DFT results

| compound | symmetry | case | method | remark | energy of formation [eV/atom] |
|---|---|---|---|---|---|
| NbRu$_4$Ge$_3$ | I4/mmm | - | PET-OMat-S (machine-learned potential) | - | -0.24 |
| Sc$_5$In$_2$N$_7$ | C2/m | ordering with C2/m symmetry, 48% of pairs unlike | vdW-DF-cx | - | -1.73 |
| Ta$_2$Nb$_3$Ag | Cmmm | - | r2SCAN | - | 0.15 |
| CoPtFe$_6$ | P$\bar{6}$m2 | - | TM | not the ground state; doubtful: it includes the strain energy of another functional's geometry | 0.09 |